Computed values

aluminum on nitrogen's site in a stack of monoclinic HfO$_{2}$(010) sandwiched between TiN(001) electrodes with 3.7 more oxygen atoms per nm² (site 2.4 Å from the electrode's outer plane (interface 1), 5 Ti neighbours, 9.4×10¹³ /cm²) was studied in hybrid DFT (HSE06) (remark: one site in one model; the defect moves or rebonds away from this site; includes a wider rearrangement of the stack; only its sign was checked against measurements), where its electron barrier shift (positive for an increase in effective work function) equals 0.00 eV.